First-principles data

Crystal	Symmetry	Theory	Remark	Energy of mixing from AuSn4 and AuIn4 in the Ccce structure [meV/atom]
Au₂In₇Sn	P1	r2SCAN+SOC	doubtful: it includes the strain energy of another functional's geometry	-8.449